First-principles data

| compound | symmetry | case | theory | remark | result |
|---|---|---|---|---|---|
| Ba₅Sb₃ (10-11) | P6₃/mcm | half a layer of Ba termination above Sb, Ba, BaSb, Ba, Sb, 2 Ba and Sb | r²SCAN+rVV10 | - | E_surf 0.61 J m-2 |
| In₂Si₁.₈Ge₀.₂O₇ | C2/m | random substitutional alloy | r2SCAN meta-GGA | - | mean atomic volume 12.1 Å3/atom |
| Zr₅Pb₃S (10-10) | P6₃/mcm | Pb termination above Zr | r2SCAN meta-GGA | - | tensile surface stress τ averaged over in-plane directions 3.1 N/m |
| Ba2NbO4 | I4/mmm | (103) surface, ending in half a plane of O over O and Ba | r2SCAN meta-GGA | - | work function φ 3.19 eV |
| Al17O21N3 | P1 | O on N's site, site 1a at 0.86 0.09 0.84, in the growth that favours it most | r²SCAN with HSE06 band edges | further charges may be stable | formation energy E_f of the defect with charge +1 for a Fermi level at the top of the valence band -3.92 eV; formation energy E_f of the defect with charge -1 for a Fermi level at the top of the valence band 7.90 eV |
| α-trisilicon tetranitride | - | Cr substituting for Si, on the 6c site with fractional coordinates (0.08, 0.51, 0) | r²SCAN with HSE06 band edges | - | charge-state transition level (2+/+) referenced to the VBM 0.06 eV; charge-state transition level (2+/+) under the CBM 6.07 eV; charge-state transition level (+/0) referenced to the VBM 0.88 eV; charge-state transition level (+/0) under the CBM 5.25 eV; charge-state transition level (0/−) referenced to the VBM 3.37 eV; charge-state transition level (0/−) under the CBM 2.76 eV |
| HfZr₅N₅ | C2/m | - | r2SCAN meta-GGA | - | computed Eg^SOC 0.00 eV |
| C₄H₅CdN₂O₄P | P2₁/c | - | r²SCAN+rVV10 | - | single-layer strain on separation from the parent crystal -0.5 %; layer-to-layer distance in the crystal 12.36 Å; nearest atom-pair distance across the interlayer gap 2.31 Å |
| Zn2SiO4 | I-42d | Zn on Si's site | HSE06 hybrid DFT | - | charge-state transition level (−/2−) referenced to the VBM 2.26 eV; charge-state transition level (−/2−) under the CBM 2.47 eV |
| cubic Laves phase HfMo₂ (100) | - | half a layer of Mo termination above Hf | r2SCAN meta-GGA | - | tensile surface stress τ averaged over in-plane directions 3.1 N/m |
| Li8TaNb7O24 | R3 | (10-10) surface, ending in 4 O over Li4TaNb3O4, from the bulk band edges | r2SCAN meta-GGA | - | valence band maximum below the vacuum level 7.71 eV |
| Nb4GaC3 | P63/mmc | (10-11) surface, ending in Ga (out of NbGa) over Nb, Nb, C, NbC, Ga (out of NbGa), C, Nb (out of NbGa), Nb, Nb (out of NbC), Nb, C, C, C and NbC | r2SCAN meta-GGA | - | work function φ 3.87 eV |
| FeTaTe₃ (20-1) | P2₁/m | Te termination above Ta, Te and Fe | r²SCAN+rVV10 | - | work function φ 4.80 eV |
| KPrF₄ (100) | Pnma | half a layer of F termination above 2 F and F, from the bulk band edges | r2SCAN meta-GGA | 4f levels left out | valence band maximum below the vacuum level 8.41 eV |
| LaFe₂P₂ (103) | I4/mmm | Fe termination above P | r2SCAN meta-GGA | - | shift of the outer Fe atoms toward the vacuum, relative to the slab midplane -0.27 Å |
| AgMg2GaS4 | I-42m | Ga vacancy | r²SCAN with HSE06 band edges | further charges may be stable | E_ZPL (electron capture, initial charge 0) 1.70 eV; Franck–Condon shift for electron capture at charge 0 0.26 eV; mean phonon energy Eph for capture of an electron by the 0 charge state 37 meV; lower limit on the Huang–Rhys factor for electron capture by a center of charge 0 7.0; classical NMP barrier (e⁻ capture, initial charge state 0) 2.04 eV; peak emission energy Eem for electron capture at charge 0 (if radiative) 1.45 eV |